RPBE on rescaled PBEsol geometries gives the close-packed step with a triangular microfacet (type B) between (111) terraces of nickel (Ni) (#225) (obtained from the unreconstructed stepped (553) surface with single-layer steps and 9.2 Å terraces) (remark: such dipoles came out smaller than the few measured ones) a step dipole moment per period (positive if it lowers the work function) of 0.151 D. r2SCAN+rVV10 on rescaled PBEsol geometries predicts that the [1$\bar{1}$0] step on the (110) surface of iridium (Ir) (#225) (obtained from the unreconstructed stepped (7 7 $\bar{1}$) surface with single-layer steps and 13.4 Å terraces) (remark: run without spin, though a magnetic state lies lower; rough, as it depends on the slab's thickness; such dipoles came out smaller than the few measured ones) has a step dipole moment per period (positive if it lowers the work function) of -0.059 D. r2SCAN+rVV10 on rescaled PBEsol geometries predicts that the open step (edge ∥ [11$\bar{2}$]) on the (111) surface (Ti termination) of titanium nitride (TiN) (#225) ((243) vicinal, unreconstructed one-layer step, 8.9 Å wide terraces, PBEsol lowest-energy edge termination at midpoint chemical potentials, least-coordinated Ti having 3 neighbours, Δn(N) = +1 per period vs. bulk and terraces) (remark: run without spin, though a magnetic state lies lower; such dipoles came out smaller than the few measured ones) has a step dipole moment per period (positive if it lowers the work function) of 0.962 D. r2SCAN+rVV10 on rescaled PBEsol geometries predicts that the close-packed step with a triangular microfacet (type B) between (111) terraces of platinum (Pt) (#225) (obtained from the unreconstructed stepped (553) surface with single-layer steps and 10.4 Å terraces) (remark: such dipoles came out smaller than the few measured ones) has a step dipole moment per period (positive if it lowers the work function) of 0.181 D. LDA on rescaled PBEsol geometries predicts that the [010] step on the (100) surface of tungsten (W) (#229) (obtained from the unreconstructed stepped (501) surface with single-layer steps and 7.9 Å terraces) (remark: such dipoles came out smaller than the few measured ones) has a step dipole moment per period (positive if it lowers the work function) of 0.061 D. r2SCAN+rVV10 on rescaled PBEsol geometries gives the [0001] step on the (10$\bar{1}$0) surface of cobalt (Co) (#194) ((6$\bar{1}$$\bar{5}$0) vicinal slab, no reconstruction, step height 1 layer, terrace width 13.5 Å, short first interlayer spacing on the terrace, second-lowest-energy step-edge termination (PBEsol), minimum coordination number 5 at Co) (remark: such dipoles came out smaller than the few measured ones) a step dipole moment per period (positive if it lowers the work function) of 0.344 D. DFT (PBEsol) gives the [1$\bar{1}$2] step on the (110) surface of rhodium metal (Rh) (#225) (obtained from the unreconstructed stepped (5 3 $\bar{1}$) surface with single-layer steps and 4.4 Å terraces) (remark: rough, as it depends on the slab's thickness; such dipoles came out smaller than the few measured ones) a step dipole moment per period (positive if it lowers the work function) of -0.021 D.